Simulation summary

Crystal, Symmetry, Case, Method, Remark, Result
non-crystalline In–Ga–Zn oxide with [In]:[Ga]:[Zn] = 3:1:2, -, "O atom (bonded to 3 In and 1 Ga; 2.98 Å from the defect) at interstitial H (charge -1; as a hydroxyl; nearest metals Ga at 2.3 Å, Zn at 2.6 Å, In at 2.7 Å, Ga at 2.8 Å and In at 2.8 Å)", HSE06 on r²SCAN geometries, "such values missed their lab check; a learned potential made the glass; it may ionize in a larger cell; metals trap two of the electrons, and in HSE06 such forms are almost never as stable as charge +1", oxygen-17 quadrupolar coupling C_Q 3.85 MHz
the reaction HCOOH* → CHOH* + O* on Rh(111) precovered with 1.9 (Cp) per nm², -, 1.57 nm² cell, harmonic transition-state theory on r²SCAN+rVV10//rev-vdW-DF2, the same calculation in rev-vdW-DF2 missed its lab check on clean surfaces' barriers; the slab's lower magnetic state isn't used, "300 °C reverse rate constant per site at unit coverages, log10(k/s⁻¹) 5.2"
the reaction H2O* → OH* + H* on Ru(10-15) precovered with 2.2 tmm per nm², -, "1.35 nm² cell, tmm: trimethylenemethane", RPBE//rev-vdW-DF2, the layer rearranges into a lower form than its reference; the layer has a lower arrangement that the search missed; counts from the reactant's rearranged layer; the search may have missed a lower arrangement of the layer, "intrinsic activation energy of the surface step, from the adsorbed reactant 0.78 eV"
a-GaZnO (Ga:Zn = 2:1), -, "Zn atom (bonded to 4 O; 2.80 Å from the defect) at an O vacancy (charge +2; the missing O was bonded to 2 Ga and 2 Zn; nearest metals Ga at 2.2 Å, Zn at 2.4 Å, Ga at 2.4 Å, Zn at 2.7 Å and Zn at 2.8 Å)", r2SCAN, "not checked against measurements; a learned potential made the glass; without the cell's charged background, about 0.2 eV higher per unit of positive charge; with the core hole its sign may differ", "ΔEB(Zn 1s, initial state) with respect to the pristine-film Zn average -0.18 eV; Zn 1s BE shift (initial state only, same atom, defective minus pristine) -0.12 eV"
reaction CH3* → CH2* + H* on Si-terminated tetragonal MoSi2(112) precovered with 6.5 CH3 per nm², -, simulation cell of 1.24 nm² in the surface plane, harmonic transition-state theory on rev-vdW-DF2, "this method missed its lab check on clean surfaces' barriers; the surface itself rearranges; the layer rearranges into a higher form than its reference, and a lower one may exist; the layer has a lower arrangement that the search missed; may include a further rebuilding of the surface", "log10(k1/s⁻¹), forward step, T = 200 °C 8.5; log10(k1/s⁻¹), forward step, T = 300 °C 9.2; log10(k1/s⁻¹), forward step, T = 400 °C 9.7"
a single Ru adatom on Ag(111) under 3% of biaxial compression, -, -, RPBE, not checked against measurements, hopping barrier along the easiest diffusion direction 0.044 eV
the reactant complex of the gas-phase abstraction Ta(CH3)3Cl2 + CH3 → Ta(CH2)(CH3)2Cl2 + CH4, -, doublet, r²SCAN-D4//ωB97X-D3(BJ), not checked against measurements, enthalpy relative to the separated reactants at 298 K 0.3 kJ/mol
HfO2, Pca21, "N on O's site next to Sr on Hf's site, charge 0, spin 1/2, on the O site with 3 Hf at a mean 2.10 Å, about C1 symmetry, nucleus: N with 1 O at 1.38 Å, 2 Hf at 2.16 to 2.17 Å and 1 Sr at 2.71 Å, part of the defect and with the most spin", HSE06, the electron may be partly the host's own, site-projected net spin of p character (PAW sphere) 0.508 electrons
non-crystalline In–Ga–Zn oxide with [In]:[Ga]:[Zn] = 10:1:1, -, "O atom (bonded to 3 In; 2.37 Å from the defect) at an O vacancy (charge +2; the missing O was bonded to 4 In; nearest metals In at 2.0 Å, In at 2.2 Å, In at 2.3 Å, In at 2.3 Å and Ga at 3.4 Å)", HSE06 on r²SCAN geometries, such values missed their lab check; a learned potential made the glass, oxygen-17 quadrupolar coupling C_Q 2.88 MHz
gaseous CClBr2, -, name: dibromochloromethyl radical, binary-encounter-Bethe (BEB) theory on Hartree-Fock orbitals with an ωB97M-V threshold, this method missed its lab check, peak electron-impact TICS 12.3 Å²
adsorbed Nb monomer on TiN(111) precovered with one monolayer of F in the positions of the next N atoms, -, surface reaction allowed, PBEsol, "the same calculation in r2SCAN+rVV10 missed its lab check; it reacts with the surface, and a lower structure may well be missing; the program warned about an electronic state; an idealized termination", "−E_ads, relative to the free atom (positive for stable adsorption) 3.25 eV"
a-GaZnO (Ga:Zn = 5:1), -, "O atom (bonded to 1 Ga and 2 Zn; 3.30 Å from the defect) at interstitial H (charge -1; as a hydroxyl; nearest metals Ga at 2.5 Å, Ga at 2.5 Å, Ga at 2.5 Å, Zn at 2.6 Å and Ga at 3.2 Å)", HSE06 on r²SCAN geometries, such values missed their lab check; a learned potential made the glass; metals trap two of the electrons, oxygen-17 quadrupolar coupling C_Q 5.56 MHz
otherwise H-terminated diamond (110) surface, -, "reaction C2H4(g) → C2H4* (addition to dangling bonds; one C atom bonds to the bare site) at a bare C atom, neighbouring C atom carrying H, lateral cell area 1.07 nm²", transition-state theory on rev-vdW-DF2//r²SCAN+rVV10, r2SCAN+rVV10 missed its lab check on barriers, log10 of the gas-surface reaction rate in s⁻¹ per free site at a reactant gas pressure of 1 Torr and 700 °C -0.1; log10 of the gas-surface reaction rate in s⁻¹ per free site at a reactant gas pressure of 1 Torr and 900 °C 0.3; log10 of the gas-surface reaction rate in s⁻¹ per free site at a reactant gas pressure of 1 Torr and 1100 °C 0.7
bare Ti(0001) slab, -, "Cl atom (bonded to 3 Ti of the surface) of the adsorbed product of the step WCl5 → WCl4* + Cl*, areal coverage of 0.84 per square nanometer", r²SCAN on r²SCAN+rVV10 geometries, the product may have lower forms, Bader atomic charge q(Cl) in the electronic ground state -0.77 e; Bader charge of Cl with the core hole (hole charge included) -0.17 e; Bader electrons gained by the adsorbate upon core-hole creation (overestimates the charge transfer) 0.45
amorphous MgSiO3, -, "reaction Mg-O + NH3 → Mg-NH2 + H-O of one molecule with one Mg-O bond, at the bond with the lowest transition state found", PBE0-D3(BJ) on r²SCAN+rVV10 geometries, "barely checked against measurements; a learned potential made the glass; probably about 0.2 eV too low, to judge by coupled cluster on molecules; the search is unsure in glasses with a metal; the attacked bond doesn't fully break; includes the molecule's move from another atom, where it may react more easily", reaction barrier measured from the molecule's most stable state beside the bond 1.18 eV
substitutional V at the Si site near the interface between SiO2 and the polar faces of 4H-SiC, -, "1.3 Å deep in 4H-SiC from interface 2, SiO2 on the (000-1) C face, 4-fold C-coordinated site", r2SCAN, one site in one model, "ε(+1/0) − E_VBM, 4H-SiC 0.86 eV; ε(0/-1) − E_VBM, 4H-SiC 1.97 eV"